Calculated properties

With DFT (PBE), we obtain for the point defect C(N) (site 1 of 2) in HfTi2N3 (hafnium titanium nitride) in Immm (6.67% C) a lattice constant a of 3.092 Å, a lattice constant b of 4.377 Å, a lattice constant c of 9.256 Å, a mean distance from the doped site to its 6 nearest neighbours of 2.164 Å and a change in volume per atom of 0.423 %.

Calculations on SnHfS2Se2 in P2/m (under +0.5% of biaxial strain in the (100) plane) with PBE+D3(BJ) yield a lattice constant a of 5.898 Å, a lattice constant b of 3.713 Å and a lattice constant c of 6.588 Å.

With DFT (PBE), we obtain for In3As2Sb in Imm2 a lattice constant a of 4.485 Å, a lattice constant b of 13.45 Å, a lattice constant c of 6.329 Å, a density of 5.359 g/cm³, a mean distance to the nearest neighbour of 2.709 Å and a shortest distance between two atoms of 2.684 Å.

With PBE+D3(BJ), we obtain for the point defect Br(Se) (site 1 of 4) in ordered In0.75Ga0.25Se in P3m1 (1 in 16) a lattice constant a of 3.976 Å, a lattice constant c of 16.63 Å, a mean distance from the doped site to its 3 nearest neighbours of 2.821 Å and a change in volume per atom of 0.288 %.

With DFT (PBE), we obtain for the point defect Ga(Zn) in ordered Mg0.5Zn0.5O in Cmmm (under +1.6% of biaxial strain in the (001) plane ({001} on the underlying tetragonal axes), 1 in 8) a lattice constant a of 7.994 Å, a lattice constant b of 8.017 Å, a lattice constant c of 3.269 Å, a mean distance from the doped site to its 4 nearest neighbours of 1.912 Å and a change in volume per atom of 0.487 %.

Calculations on zirconium trialuminide in C2/m with DFT (r2SCAN) yield a lattice constant a of 5.655 Å, a lattice constant b of 5.656 Å and a lattice constant c of 9.072 Å.

With DFT (PBEsol), we obtain for TaC in P63mc a lattice constant a of 3.399 Å and a lattice constant c of 10.99 Å.

Calculations on the point defect Mg(In) (site 1 of 2) in In2AlP3 (indium aluminum phosphide) in P3m1 (1 in 8) with DFT (r2SCAN) yield a lattice constant a of 4.044 Å, a lattice constant c of 10.06 Å, a mean distance from the doped site to its 4 nearest neighbours of 2.495 Å and a change in volume per atom of -0.603 %.